Calculated properties

With PBEsol on rescaled r²SCAN geometries, we obtain for one sulfur atom introduced into the amorphous Ti37Al27C36 structure (in one cell, at the most stable site, with nearby atoms Al 2.32, Ti 2.34, Ti 2.40, Ti 2.52, Ti 2.59 Å away, without zero-point energy) (remark: not checked against measurements; a site's energy may be too low, if the glass itself settled; a cell of the glass isn't fully settled; a most stable site has a host atom moved to another place, and a lower one may have been missed; a learned potential made the glass) an energy of solution per solute atom at the most favorable site with respect to gas-phase triplet S2 of -3.08 eV.
Calculations on an extra F atom in amorphous W36Si14N50 (in one cell, at the most stable site, with nearby atoms W 2.10, W 2.17, N 2.45 Å away, without zero-point energy) with RPBE on rescaled r²SCAN geometries (remark: not checked against measurements; a cell of the glass isn't fully settled; a learned potential made the glass) yield a solution energy per atom at the most stable site relative to F2 gas of -3.29 eV.
With RPBE on rescaled r²SCAN geometries, we obtain for one helium atom introduced into the amorphous WSi2 structure (in one cell, at the most stable site, with nearby atoms Si 2.50, Si 2.50, Si 2.58, Si 2.59, Si 2.61, Si 2.62, Si 2.62, W 2.94, W 2.95, W 3.32, W 3.32, W 3.52 Å away, without zero-point energy) (remark: not checked against measurements; a learned potential made the glass) a solution energy of helium at the most stable site per atom, w.r.t. He gas of 1.36 eV.